First-principles data

revPBE+D3(BJ) run on Mg6ZnO7 (R-3m), +0.5% biaxial strain in the (11-20) plane finished: computed lowest direct band-gap energy E_dir = 3.251 eV
HSE06@PBE run on ZnPbO2 (P4mm, tetragonal), -1.2% uniaxial strain parallel to [110] finished: computed lowest direct band-gap energy E_dir = 3.086 eV
DFT (PBE) run on ordered K0.5Li0.5Te (P63/mmc, hexagonal) (remark: doubtful: the gap is so narrow that the bands may be crossed or inverted) finished: computed lowest direct band-gap energy E_dir = 0.059 eV
r2SCAN meta-GGA run on SnPtS2Te2, sheet finished: computed lowest direct band-gap energy E_dir = 0.629 eV